DFT results

Rh (space group Fm-3m), free-standing 2.2 nm thick (111) film, 10 atomic layers, 300 K, current along [10-1], by projection on atomic spheres by r2SCAN (remark: magnetic here, unlike the bulk, perhaps spuriously; functionals differ widely on its moments) → fraction of the ballistic conductance carried by layer 1 from the top 11.0 %, fraction of the ballistic conductance carried by layer 2 from the top 10.4 %, fraction of the ballistic conductance carried by layer 3 from the top 9.1 %, fraction of the ballistic conductance carried by layer 4 from the top 9.5 %, fraction of the ballistic conductance carried by layer 5 from the top 10.0 %
N2H4 adsorbed on bare TiN(100), coverage 0.86 per nm², intact by vdW-DF2 → shortest N(adsorbate)-Ti(surface) bond length 2.49 Å
am-InGaZnO₄, O atom (bonded to 1 In, 1 Ga and 2 Zn; 3.55 Å from the defect) at interstitial H (charge +1; as a hydroxyl; nearest metals Zn at 2.5 Å, Ga at 2.5 Å, In at 2.6 Å, Zn at 2.6 Å and In at 2.9 Å) by LAK on r²SCAN geometries (remark: such values missed their lab check; a learned potential made the glass; includes a lasting rearrangement of the glass) → ¹⁷O quadrupolar coupling constant C_Q -1.20 MHz
gas-phase dissociative ionization e⁻ + Ir(acac)3 → Ir(acac)2 + acac⁺ (rearranged) + 2 e⁻, acac: acetylacetonato by PBE0-D3(BJ)//ωB97X-D3(BJ) (remark: not checked against measurements) → 0 K thermochemical threshold energy 11.64 eV